First-principles data

Within DFT (r2SCAN), orthorhombic PbSnTeS [No. 47] (remark: doubtful: the cell and its end members may not have kept one structure) is found to have an alloy formation enthalpy from the P4/mmm parent compounds PbSnS$_2$ and PbSnTe$_2$ of 87.58 meV per atom.